Computed values

r2SCAN+rVV10 predicts that Ca3InP in #12 has a unscreened plasma energy of free electrons of 2.31 eV, a least unscreened plasma energy over polarisations of 0.54 eV, a lowest plasmon of 11.35 eV, a sunlight absorbed by an opaque piece of 57 %, a daylight through a 10 nm film of 34 % and a width of hyperbolic range of 0.59 eV.
r2SCAN meta-GGA predicts that Zr2Rh3Al in #194 has a unscreened plasma energy of free electrons of 3.59 eV, a least unscreened plasma energy over polarisations of 2.94 eV, a lowest plasmon of 17.69 eV, a plasmonic quality −ε1/ε2 at 633 nm of 0.23, a sunlight absorbed by an opaque piece of 37 % and a daylight through a 10 nm film of 18 %.
r2SCAN meta-GGA gives Cu3Zn4 in P63/m a unscreened plasma energy of free electrons of 8.38 eV, a least unscreened plasma energy over polarisations of 7.87 eV, a lowest plasmon of 12.04 eV, a plasmonic quality −ε1/ε2 at 633 nm of 3.0, a sunlight absorbed by an opaque piece of 20 % and a daylight through a 10 nm film of 51 %.
r2SCAN meta-GGA gives LaAuInGa in F-43m a unscreened plasma energy of free electrons of 5.03 eV, a lowest plasmon of 12.38 eV, a plasmonic quality −ε1/ε2 at 633 nm of 0.88, a sunlight absorbed by an opaque piece of 28 %, a daylight through a 10 nm film of 31 % and a mean interband ε2 from 800 to 2500 nm of 60.
r2SCAN meta-GGA gives CaYIrGa in #38 a unscreened plasma energy of free electrons of 3.54 eV, a least unscreened plasma energy over polarisations of 3.37 eV, a lowest plasmon of 8.19 eV, a plasmonic quality −ε1/ε2 at 633 nm of 0.27, a sunlight absorbed by an opaque piece of 41 % and a daylight through a 10 nm film of 27 %.
r2SCAN meta-GGA predicts that NbW2Mo in F-43m has a unscreened plasma energy of free electrons of 7.25 eV, a lowest plasmon of 10.78 eV, a plasmonic quality −ε1/ε2 at 633 nm of 0.18, a sunlight absorbed by an opaque piece of 35 %, a daylight through a 10 nm film of 20 % and a mean interband ε2 from 800 to 2500 nm of 35.
r2SCAN+rVV10 predicts that Sb3Te2S2 in C2/m has a unscreened plasma energy of free electrons of 3.87 eV, a least unscreened plasma energy over polarisations of 1.50 eV, a sunlight absorbed by an opaque piece of 40 %, a daylight through a 10 nm film of 22 % and a mean interband ε2 from 800 to 2500 nm of 28.
r2SCAN meta-GGA gives Sr2NiCu6Zn in #12 a unscreened plasma energy of free electrons of 3.53 eV, a least unscreened plasma energy over polarisations of 2.85 eV, a lowest plasmon of 9.42 eV, a plasmonic quality −ε1/ε2 at 633 nm of 0.40, a sunlight absorbed by an opaque piece of 36 % and a daylight through a 10 nm film of 29 %.